When Gd3FeGaS7 (P63, #173) is calculated with r2SCAN meta-GGA, the calculated smallest direct gap is 0.88 eV.

When LaY3O6 (C2, #5) is calculated with HSE06 hybrid DFT, the calculated smallest direct gap is 5.32 eV and the calculated Eg^SOC is 5.16 eV.

We ran HSE06 hybrid DFT on Na4Pt3O8 (R-3m, #166) and found that its calculated smallest direct gap is 2.85 eV, its calculated Eg^SOC is 2.92 eV and its calculated direct band gap with SOC is 2.92 eV.

When C16H28N10O10Zn (P-1) is calculated with r2SCAN+rVV10, the calculated smallest direct gap is 4.07 eV.

When CsPbCuF6 (Imma, #74) is calculated with HSE06 hybrid DFT, the calculated smallest direct gap is 1.51 eV and the calculated Eg^SOC is 1.50 eV.

When jarlite-type Na2Sr7Al6F34 is calculated with r2SCAN meta-GGA, the calculated smallest direct gap is 8.16 eV.

When CrSbO2F6 (P-1, #2) is calculated with r2SCAN+U+rVV10, the calculated smallest direct gap is 1.08 eV and the calculated Eg^SOC is 1.06 eV.

We ran r2SCAN+rVV10 on Fr3ICl2 (P-3m1, #164) and found that its calculated smallest direct gap is 3.96 eV, its calculated Eg^SOC is 3.65 eV and its calculated direct band gap with SOC is 3.65 eV.